{"formula": "amorphous InGaZnO₄ with a low mass density of 5.24 g cm⁻³", "case": "In atom (with a share of the trapped electrons; neighbours O at 2.13, 2.17 and 2.20 Å; nearest metal Zn at 2.58 Å; 2.58 Å from the defect) at interstitial H (charge -1; as a hydroxyl; nearest metals Ga at 2.4 Å, Zn at 2.5 Å, Zn at 2.5 Å, In at 2.6 Å and In at 3.1 Å)", "xc": "r2SCAN meta-GGA", "remark": "not checked against measurements; a learned potential made the glass; metals trap two of the electrons, and in HSE06 such forms are almost never as stable as charge +1; includes a lasting rearrangement of the glass; without the cell's charged background, about 0.2 eV higher per unit of positive charge; with the core hole its sign may differ", "initial-state In 1s binding energy relative to the average for indium in the defect-free film [eV]": 0.17, "ΔEB(In 1s, initial state) with respect to the same site in the defect-free cell [eV]": 0.15}